Formula & Symmetry & Theory & net magnetization [μB/atom] \\
\hline
Al3FeNi2 & P-3m1, #164 & r2SCAN meta-GGA & 0.0 \\
GaLiMn2 & P4/mmm, #123 & r2SCAN meta-GGA & 0.0 \\
Mn6NaO12P & I41/acd, #142 & r2SCAN+U & 1.2 \\
AsO6Sc3 & P-3m1, #164 & r2SCAN+rVV10 & 0.0 \\
FeO6Sb2Sc & R3, #146 & r2SCAN+U+rVV10 & 0.0 \\
CaCuNiTe3 & P3 & r2SCAN meta-GGA & 0.0 \\
AlAs3V2 & P21, #4 & r2SCAN+rVV10 & 0.0 \\
Tc4ThU & F-43m, #216 & r2SCAN meta-GGA & 0.1 \\
AlMoO7P & P21/c, #14 & r2SCAN+rVV10 & 0.0 \\
BiSc3Te6 & Pm, #6 & r2SCAN+rVV10 & 0.0 \\
CMn2Mo3 & P4132, #213 & r2SCAN meta-GGA & 0.0 \\
Fe3O6PoSr2 & I-42m, #121 & r2SCAN meta-GGA & 0.0 \\
Bi2ZrO5 & P42/n & r2SCAN+rVV10 & 0.0 \\
zincblende beryllium selenide & - & r2SCAN meta-GGA & 0.0 \\
Co3RhSi2 & P21/m, #11 & r2SCAN meta-GGA & 0.5 \\
Al3B7N2O12 & P3m1, #156 & r2SCAN meta-GGA & 0.0 \\